DFT results

| Formula | Space group | Functional | E_f [eV/atom] |
|---|---|---|---|
| Al2 Mg1 Te4 | I4̄, #82 | r2SCAN+rVV10 | -0.7 |